Computed values

r2SCAN meta-GGA gives ordered In₀.₅Ga₁.₅NAs (112̄0) (No. 156) (7.2-Å-thick slab) an ionization energy of 5.1 eV.

r2SCAN meta-GGA predicts that a substitutional Sn impurity at the Zr site in ZrSi₂ (No. 15) (on 1 of 10 sublattice sites) has a lattice constant a of 3.704 Å, a lattice constant b of 15.21 Å, a lattice constant c of 3.669 Å, a mean distance from the doped site to its 10 nearest neighbours of 2.924 Å and a change in volume per atom of 2.793 %.

r2SCAN meta-GGA predicts that the (010) surface of CoPTe (Pca21) (11.6 Å film) has a mean distance to the nearest neighbour of 2.327 Å, a distance between the film's outermost nuclei of 10.30 Å and a shortest distance between two atoms of 2.197 Å.

vdW-DF2 predicts that a 2D form of ordered GaSe₀.₅S₀.₅ (No. 44) (2 monolayers) has an electron affinity of 4.0 eV.

GGA-PBEsol gives YLuSb2O8 (C2) a formation energy of -2.4 eV/atom.

GGA-PBEsol predicts that ordered Zr₀.₅Ti₁.₅TaGe₂ (No. 38) has a formation energy of -0.7 eV/atom.

HSE06 hybrid DFT gives MnZnF₄ (010) (No. 14) (4.8-Å-thick slab) (remark: not the ground state) a net magnetic moment of 0.8 μB/atom.

DFT-LDA gives In substituting for Zn in Zr3Zn4Se (I4/mcm) (1 in 16) (remark: doubtful: it includes the strain energy of another functional's geometry) a substitution energy of 0.4 eV.